We ran HSE06 on a Si vacancy containing 4 H atoms close to the interface between HfO₂ and the underlying Si(001) (interface 1 (HfO₂ on the upper Si(001) face), 3.1 Å into the Si) (remark: one site in one model; includes a wider rearrangement of the stack; its rebonding leaves an atom further out short of a bond; not checked against measurements) and found that its energy to remove 4 H atoms to the free-atom limit, Fermi level at the Si midgap is 11.15 eV.